| Crystal | Symmetry | Method | min. optical phonon freq. at Γ (imag. as negative) [cm⁻¹] |
|---|---|---|---|
| Mo3S4Se2 | Cm | MACE-MPA-0+D3(BJ) (machine-learned potential) | 109.9 |